First-principles data

2-atom Cu nucleus on H-terminated Si(111) (1 H per top Si), lowest form found, unreacted with the surface by DFT-PBEsol (remark: the same calculation in r2SCAN+rVV10 missed its lab check; rests on an intact structure that is metastable against reacting with the surface) → energy per atom relative to the bulk metal 1.89 eV, binding energy per atom against free atoms (positive if bound) 2.18 eV